Computed values

With DFT-r2SCAN, we obtain for Sn2ZnAgTa2TiGe in P4 a net magnetic moment μ of 0.03 μ_B/atom.